First-principles data

When HfTi2VO8 (space group Pm) is calculated with r2SCAN, the magnetization M is 0.08 μ_B/atom.
We ran PBEsol on a sheet of VNBr and found that its magnetization M is 0.33 μ_B/atom.
We ran LDA on L10 MnGa (space group P4/mmm) (+0.5% biaxial strain in the (001) plane) and found that its magnetization M is 1.26 μ_B/atom.
When gadolinium oxysulfide (Gd2O2S) (space group I4/mmm) is calculated with WC, the magnetization M is 2.80 μ_B/atom.